one Ti atom on a substrate-free 1T-ZrS2 single layer with an isolated S vacancy in the upper atomic plane of S
functional: HSE06+rVV10 on r2SCAN+rVV10 geometries
remark: the same calculation in r2SCAN+rVV10 missed its lab check; a lower state that displaces an atom of the sheet isn't counted; a site away from the opening is lower
maximum binding energy over all sites, relative to the free atom (positive = bound): 4.55 eV
most favorable site energy, adatom on the perfect sheet as reference: -0.31 eV